| Crystal | Case | Functional | Remark | Result |
|---|---|---|---|---|
| hydroxyl-covered wurtzite ZnO(0001) (bridging OH coverage 5.6 nm⁻²) | reaction O-H* + Ru(EtCp)2 → O-Ru(EtCp)* + EtCpH (Ru(EtCp)2 = bis(ethylcyclopentadienyl)ruthenium) at a full inhibitor layer of aniline (bound by aniline + OH* → C6H6N* + H2O; 4.9 per nm²), less one molecule per cell,, slab cell with a surface area of 1.44 nm² | HSE06-D3(BJ)//r2SCAN+rVV10 | not checked against measurements; from a constrained structure, not a true saddle; the polar slab has an unscreened field | energy of the transition state with respect to the separated reactants 5.60 eV; E_a from the adsorbed state 6.36 eV; E_TS(inhibited) − E_TS(uninhibited), each at its best site 4.63 eV |
| clean (111) facet of Cu | reaction RuCpEt(CO)2 → Ru(C5H5)Et(CO)* + CO* (RuCpEt(CO)2 = dicarbonyl(cyclopentadienyl)(ethyl)ruthenium) at a full inhibitor layer of butanethiol (bound by BuSH → C4H9S* + ½ H2; 6.1 per nm²), slab cell with a surface area of 1.48 nm² | rev-vdW-DF2//r2SCAN+rVV10 | not checked against measurements; a surface atom is drawn up, over an unknown barrier; from a constrained structure, not a true saddle; its electronic state is in doubt | energy of the transition state with respect to the separated reactants 3.45 eV; E_a from the adsorbed state 3.80 eV; E_TS(inhibited) − E_TS(uninhibited), each at its best site 3.62 eV |
| bare Ru(0001) | reaction [C5H6O2]H* + CoCp2 → [C5H6O2]Co(C5H5)* + CpH (CoCp2 = bis(cyclopentadienyl)cobalt) at a full inhibitor layer of acetylacetone (enol) (bound by Hacac → C5H7O2* + ½ H2; 2.5 per nm²), less one molecule per cell,, 1.57 nm² cell | rev-vdW-DF2//r2SCAN+rVV10 | not checked against measurements; a structure isn't fully relaxed; from a constrained structure, not a true saddle | energy of the transition state with respect to the separated reactants 1.78 eV; E_a from the adsorbed state 2.88 eV |
| bare W(110) | reaction Mo(cht)(CO)3 → C10H7MoO3* + H* (by C-H scission; Mo(cht)(CO)3 = tricarbonyl(cycloheptatriene)molybdenum) at a full inhibitor layer of aniline (bound by aniline → C6H6N* + ½ H2; 2.7 per nm²), less one molecule per cell,, 1.48 nm² cell | r2SCAN+rVV10 | not checked against measurements | energy of the transition state with respect to the separated reactants -0.94 eV; E_a from the adsorbed state 0.46 eV; E_TS(inhibited) − E_TS(uninhibited), each at its best site 5.17 eV; ΔE_rxn (separated reactants → adsorbed products) -2.08 eV |